OsTlCl6 [R-3m]
functional: HSE12
calculated energy band gap: 2.5 eV

CuNb2S5O [P1], +4.5% uniaxial strain along [010]
functional: HSE12s
calculated energy band gap: 0.0 eV